Calculated properties

crystal & system & functional & remark & result \\
\hline
Si-H/NH-terminated β-Si$_3$N$_4$(0001) (6.0 and 6.0 nm⁻², respectively) & reaction Si-H* + SiMe3(NMe2) → Si-SiMe3* + HNMe2 (SiMe3(NMe2) = (dimethylamino)trimethylsilane), 1.50 nm² supercell, gas pressure 10 Pa & transition-state theory on optB88-vdW//r²SCAN+rVV10 & r2SCAN+rVV10 missed its lab check on sticking probabilities; with estimated vibrations & log10 of the net rate per site in s⁻¹, ignoring competing reactions (150 °C) -25.7; log10 of the net rate per site in s⁻¹, ignoring competing reactions (250 °C) -21.7; log10 of the net rate per site in s⁻¹, ignoring competing reactions (350 °C) -19.0; log10 of the net rate per site in s⁻¹, ignoring competing reactions (450 °C) -17.0 \\
amorphous Al$_2$O$_3$ with 7.2×10¹⁴ OH/cm² & reaction O-H* + SiMe2(NMe2)2 → O-SiMe2(NMe2)* + HNMe2 (SiMe2(NMe2)2 = bis(dimethylamino)dimethylsilane), 1.11 nm² supercell, gas pressure 10 Pa & transition-state theory on optB88-vdW//r²SCAN+rVV10 & r2SCAN+rVV10 missed its lab check on sticking probabilities; a higher saddle may lie on the way; one patch of a glass that a learned potential made; the slab has a lower form & log10 of the net rate per site in s⁻¹, ignoring competing reactions (150 °C) 2.1; log10 of the net rate per site in s⁻¹, ignoring competing reactions (250 °C) 1.0; log10 of the net rate per site in s⁻¹, ignoring competing reactions (350 °C) 0.0; log10 of the net rate per site in s⁻¹, ignoring competing reactions (450 °C) -0.7 \\
amorphous SiO2 with 4.1 OH per nm² & reaction O-[C5H13O2Si]* + Hf(NMe2)4 → O-Hf(NMe2)3* + [C5H13O2Si]NMe2 (Hf(NMe2)4 = tetrakis(dimethylamido)hafnium) at a full inhibitor layer of trimethoxy(propyl)silane (bound by Si(nPr)(OMe)3 + H* → SiC5H13O2* + CH4O; 2.8 per nm²), 1.45 nm² cell, gas at 10 Pa & transition-state theory on ωB97M-V//r²SCAN+rVV10 & not checked against measurements; one patch of a glass that a learned potential made; the slab has a lower form; with estimated vibrations & log10 of the net rate per site in s⁻¹, ignoring competing reactions (150 °C) -25.1; log10 of the net rate per site in s⁻¹, ignoring competing reactions (250 °C) -21.4; log10 of the net rate per site in s⁻¹, ignoring competing reactions (350 °C) -18.8 \\
clean (110) surface of tungsten & reaction HfCp(NMe2)3 → Hf(C5H5)(NMe2)2* + NMe2* (HfCp(NMe2)3 = (cyclopentadienyl)tris(dimethylamido)hafnium) at a full inhibitor layer of methanethiol (bound by MeSH → CH3S* + ½ H2; 8.1 per nm²), 1.48 nm² supercell, gas pressure 10 Pa & transition-state theory on r²SCAN+rVV10 & not checked against measurements; a surface atom is drawn up, over an unknown barrier; from a constrained structure, not a true saddle; the final products' energy is unknown; with estimated vibrations & log10 of the net rate per site in s⁻¹, ignoring competing reactions (150 °C) -67.1; log10 of the net rate per site in s⁻¹, ignoring competing reactions (250 °C) -55.7; log10 of the net rate per site in s⁻¹, ignoring competing reactions (350 °C) -47.9 \\
clean (110) surface of molybdenum & reaction MoOF4 → MoOF3* + F* at a full inhibitor layer of aniline (bound by aniline → C6H6N* + ½ H2; 2.6 per nm²), less one molecule per cell,, 1.54 nm² supercell, gas pressure 10 Pa & transition-state theory on r²SCAN+rVV10 & not checked against measurements; from a constrained structure, not a true saddle; the product can fall back, so it assumes a further step that takes 1 s; with estimated vibrations & log10 of the net rate per site in s⁻¹, ignoring competing reactions (250 °C) 1.8; log10 of the net rate per site in s⁻¹, ignoring competing reactions (400 °C) 1.4; log10 of the net rate per site in s⁻¹, ignoring competing reactions (550 °C) 1.1 \\
O-terminated TiN(111) with 1 ML O on the sites of the next N layer and H on 1/3 of the O atoms & reaction Ru(chd)(CO)3 → Ru(chd)(CO)2* + CO (Ru(chd)(CO)3 = tricarbonyl(1,3-cyclohexadiene)ruthenium), 0.93 nm² supercell, gas pressure 10 Pa & transition-state theory on optB88-vdW//r²SCAN+rVV10 & r2SCAN+rVV10 missed its lab check on sticking probabilities & log10 of the net rate per site in s⁻¹, ignoring competing reactions (150 °C) -7.7; log10 of the net rate per site in s⁻¹, ignoring competing reactions (250 °C) -6.2; log10 of the net rate per site in s⁻¹, ignoring competing reactions (350 °C) -5.1; log10 of the net rate per site in s⁻¹, ignoring competing reactions (450 °C) -4.3 \\
clean (0001) surface of ruthenium & reaction Ru(EtCp)2 → C14H17Ru* + H* (by C-H scission; Ru(EtCp)2 = bis(ethylcyclopentadienyl)ruthenium) at a full inhibitor layer of N,N-dimethylaniline (bound by PhNMe2 → C8H10N* + ½ H2; 1.9 per nm²), less one molecule per cell,, 1.57 nm² supercell, gas pressure 10 Pa & transition-state theory on rev-vdW-DF2//r²SCAN+rVV10 & not checked against measurements; assumes that the H is carried off; from a constrained structure, not a true saddle; with estimated vibrations & log10 of the net rate per site in s⁻¹, ignoring competing reactions (150 °C) 4.2; log10 of the net rate per site in s⁻¹, ignoring competing reactions (250 °C) 4.1; log10 of the net rate per site in s⁻¹, ignoring competing reactions (350 °C) 4.1 \\
amorphous WO3 with 4.1 OH per nm² (a model of tungsten's native oxide) & reaction O-H* + Ru(EtCp)2 → O-Ru(EtCp)* + EtCpH (Ru(EtCp)2 = bis(ethylcyclopentadienyl)ruthenium) at a full inhibitor layer of trimethoxy(propyl)silane (bound by Si(nPr)(OMe)3 + H* → SiC5H13O2* + CH4O; 2.0 per nm²), 1.46 nm² cell, gas at 10 Pa & transition-state theory on rev-vdW-DF2//r²SCAN+rVV10 & not checked against measurements; a surface atom is drawn up, over an unknown barrier; no saddle was found; one patch of a glass that a learned potential made; the products lie above the transition state; with estimated vibrations & log10 of the net rate per site in s⁻¹, ignoring competing reactions (150 °C) -32.0; log10 of the net rate per site in s⁻¹, ignoring competing reactions (250 °C) -26.2; log10 of the net rate per site in s⁻¹, ignoring competing reactions (350 °C) -22.3 \\
amorphous HfO$_2$ with 6.7×10¹⁴ OH/cm² & reaction C4H10O3P* + H* → C4H10 + HO3P* at a full inhibitor layer of butylphosphonic acid (bound by BuPO3H2 + OH* → PC4H10O3* + H2O; 3.3 per nm²), in-plane cell area 1.19 nm² & transition-state theory on rev-vdW-DF2//r²SCAN+rVV10 & r2SCAN+rVV10 missed its lab check on layers' densities and losses; one patch of a glass that a learned potential made; other bonds change too; the loss may only thin the layer; with estimated vibrations & log10 of the net rate per site in s⁻¹, ignoring competing reactions (150 °C) -24.7; log10 of the net rate per site in s⁻¹, ignoring competing reactions (250 °C) -17.3; log10 of the net rate per site in s⁻¹, ignoring competing reactions (350 °C) -12.3; log10 of the net rate per site in s⁻¹, ignoring competing reactions (450 °C) -8.7 \\
bare Cu(111) & reaction [C2H5S]* + Ru(EtCp)2 → EtCp* + [C2H5S]Ru(EtCp) (Ru(EtCp)2 = bis(ethylcyclopentadienyl)ruthenium) at a full inhibitor layer of ethanethiol (bound by EtSH → C2H5S* + ½ H2; 6.1 per nm²), less one molecule per cell,, 1.48 nm² cell, gas at 10 Pa & transition-state theory on optB88-vdW//r²SCAN+rVV10 & not checked against measurements; a lower path may exist; from a constrained structure, not a true saddle; with estimated vibrations & log10 of the net rate per site in s⁻¹, ignoring competing reactions (150 °C) -38.1; log10 of the net rate per site in s⁻¹, ignoring competing reactions (250 °C) -30.9; log10 of the net rate per site in s⁻¹, ignoring competing reactions (350 °C) -26.0 \\